First-principles data

formula  symmetry  functional  formation energy [eV/atom]
Ga2 Li1 Ta1  P4/mmm  DFT-PBEsol  -0.21
Bi2 Pt5 Sc1  I4/mmm  DFT-PBEsol  -0.64
Al1 Ta7  Im-3m  DFT (r2SCAN)  -0.07
Al1 Pt1 Y1  Pnma  DFT (r2SCAN)  -1.24